DFT results

[PET-OMAD-S (machine-learned potential)] cubic Cs2WBr6 [No. 225], (111) face, 12.2 Å thick film: surface formation energy = 0.07 J m-2
[PBEsol] cubic SrAuP [No. 198], (001) face, 9.8 Å thick film: surface formation energy = 0.81 J m-2
[WC] TiAl2 [Pmmn], (100) surface, 7.7 Å film (remark: doubtful: it includes the strain energy of another functional's geometry): surface formation energy = 1.57 J m-2
[PBEsol] cubic MgYHgTl [No. 216], (110) face, 12.7 Å thick film: surface formation energy = 0.79 J m-2
[r²SCAN] tetragonal BaPtGa3 [No. 107], (100) face, 6.7 Å thick film: surface formation energy = 0.86 J m-2
[BEEF-vdW] monoclinic Ca2Fe2Ge2N [No. 12], (010) face, 9.8 Å thick film (remark: doubtful: it includes the strain energy of another functional's geometry): surface formation energy = 1.47 J m-2
[r2SCAN+SOC] rhombohedral CsLaTe2 [No. 160], (11-20) face, 4.7 Å thick film (remark: doubtful: it includes the strain energy of another functional's geometry): surface formation energy = 0.33 J m-2
[HSE06] monoclinic Hf2TiC2 [No. 12], (001) face, 11.7 Å thick film (remark: doubtful: it includes the strain energy of another functional's geometry): surface formation energy = 2.19 J m-2
[HSE12s] tetragonal Co2NiCu [No. 119], (100) face, 3.5 Å thick film (remark: doubtful: it includes the strain energy of another functional's geometry): surface formation energy = 1.60 J m-2
[r²SCAN] triclinic MgTiO3 [No. 2], (010) face, 9.7 Å thick film: surface formation energy = 1.15 J m-2
[HSE06] SrRh2Ga2 [P4/nmm], (100) surface, 6.5 Å film (remark: doubtful: it includes the strain energy of another functional's geometry): surface formation energy = 1.19 J m-2
[HSE06] orthorhombic TiTaW4 [No. 65], (100) face, 6.7 Å thick film (remark: doubtful: it includes the strain energy of another functional's geometry): surface formation energy = 3.36 J m-2